HSE06 on r2SCAN geometries gives a Ga atom (bonded to 4 O; 2.26 Å from the defect) at interstitial H (charge -1; as a hydroxyl; nearest metals Ga at 2.3 Å, Ga at 2.3 Å, Zn at 2.4 Å, Zn at 2.5 Å and In at 3.2 Å) in InGaZnO4 quenched into the amorphous state at 270 K ps⁻¹ (remark: such values missed their lab check; a learned potential made the glass; metals trap two of the electrons, and in HSE06 such forms are almost never as stable as charge +1; includes a lasting rearrangement of the glass; the sign means little, as η is near 1) a C_Q (e²qQ/h) of ⁷¹Ga of -18.0 MHz. LAK on r2SCAN geometries predicts that a Ga atom (bonded to 4 O; to 5 O without the defect; 2.24 Å from the defect) at an O vacancy (charge 0; the missing O was bonded to 4 Ga; nearest metals Ga at 1.4 Å, Ga at 2.0 Å, Ga at 2.1 Å, Ga at 2.2 Å and Ga at 3.4 Å) in amorphous Ga2O3 (remark: such values missed their lab check; a learned potential made the glass) has a C_Q (e²qQ/h) of ⁷¹Ga of -17.5 MHz.